Calculated properties

| compound | case | theory | remark | reaction energy ΔE for taking up the ligand [eV] |
|---|---|---|---|---|
| fluorinated (-111) surface of monoclinic ZrO<sub>2</sub> with 18.0 F atoms per nm² | reaction Zr* + F* + H2O(g) → Zr(OH)* + HF(g) at a top Zr atom (originally bonded to 6 F; already out on the surface, 6.4 Å from its lattice site), in a rebuilt form of the surface, 1.33 nm² cell | HSE06-D3(BJ)//r2SCAN+rVV10 | not checked against measurements; includes a rearrangement of the surface; the surface has many rebuilt forms, and lower ones may exist; the surface is metastable, as it has a lower form | 0.46 |
| six-coordinate site of α-AlF<sub>3</sub>(01-12) | reaction AlBr* + F* + HBr(g) → AlBr2* + HF(g) at a top Al atom (originally bonded to 6 F), 1.92 nm² cell | RPBE//r2SCAN+rVV10 | not checked against measurements; a state may be metastable | 1.23 |
| β-ZrF<sub>4</sub>(100) with one ZrF<sub>4</sub> adunit | reaction Zr(NMe3)* + NMe3(g) → Zr(NMe3)2* at the added Zr atom (originally bonded to 6 F), 1.54 nm² cell | ωB97M-V//r2SCAN+rVV10 | not checked against measurements | -1.19 |